First-principles data

With r2SCAN, we obtain for Ca3Al2S6 (R3) a ΔHf of -1.77 eV atom⁻¹.